First-principles data

[r²SCAN] InGaZnO4 (R3m) with Hf on 4% of the In sites (4.9×10²⁰ cm⁻³), crystal with Ga and Zn in separate layers, periodic array of neutral dopants, at the undoped r2SCAN lattice, site symmetry 3m, no spin-orbit coupling (remark: not checked against measurements; another form is close in energy, and other methods may prefer it): band velocity at the Fermi surface normalized to the undoped band's (corrected for the dopant array's band folding) = 0.99, spectral weight retained by the unfolded band at E_F = 99 %, Hf contribution to the band at the Fermi level = 0.4 %, wavefunction weight of the undoped band on the replaced atom at k_F = 1.2 %
[LAK on r²SCAN geometries] 3C-SiC (F-43m) containing 1.5×10²¹ cm⁻³ of substitutional Mn_Si (3.12% of the Si sublattice), neutral dopants in a periodic supercell, undoped r2SCAN lattice parameters, without SOC (remark: not checked against measurements): zone-folding-corrected conduction-band group velocity relative to the undoped band's, at the Fermi level that one electron per dopant would give = 0.84, spectral weight of the unfolded conduction band at the level corresponding to one electron per dopant = 75 %, projection of the conduction band onto Mn atoms at the Fermi energy for one electron per dopant atom = 22 %, wavefunction weight of the undoped conduction band on the replaced atom, at the nominal Fermi level for one electron per impurity atom = 2.3 %
[r²SCAN] MgZnO2, Pmc2₁ phase, with 6.25% of Zn replaced by Sn (1.3 × 10^21 cm^-3), neutral dopants arranged periodically in an ordered alloy, fixed undoped r2SCAN cell, without spin-orbit interaction (remark: not checked against measurements): zone-folding-corrected conduction-band group velocity relative to the undoped band's, at the Fermi level that one electron per dopant would give = 0.89, spectral weight of the unfolded conduction band at the level corresponding to one electron per dopant = 73 %, projection of the conduction band onto Sn atoms at the Fermi energy for one electron per dopant atom = 6.1 %, wavefunction weight of the undoped conduction band on the replaced atom, at the nominal Fermi level for one electron per impurity atom = 1.9 %
[LAK on r²SCAN geometries] Si3Ge (P-4m2) with C on 0.521% of the Si sites (1.9×10²⁰ cm⁻³), ordered alloy, periodic array of neutral dopants, site beside 4 Si, at the undoped r2SCAN lattice, site symmetry -42m, no spin-orbit coupling (remark: not checked against measurements; another form is close in energy, and other methods may prefer it): zone-folding-corrected conduction-band group velocity relative to the undoped band's, at the Fermi level that one electron per dopant would give = 1.01, spectral weight of the unfolded conduction band at the level corresponding to one electron per dopant = 99 %, projection of the conduction band onto C atoms at the Fermi energy for one electron per dopant atom = 0.1 %, wavefunction weight of the undoped conduction band on the replaced atom, at the nominal Fermi level for one electron per impurity atom = 0.3 %